First-principles data

Task: estimate the BEEF-vdW result for NiWTe (space group P3m1).
Answer: electronic density of states near the Fermi level (within about 0.2 eV) 0.797 states/eV per atom, Fermi velocity averaged over the Fermi surface 2.560 10⁵ m/s, GH 35.35 GPa, E_VRH 94.30 GPa, elastic stiffness c11 160.8 GPa and elastic stiffness c12 53.26 GPa